rev-vdW-DF2 run on Sc₂Bi₂S₃ (scandium bismuth sulfide) [R-3m, no. 166] finished: density of states within about 0.2 eV of the Fermi energy = 0.792 states/eV per atom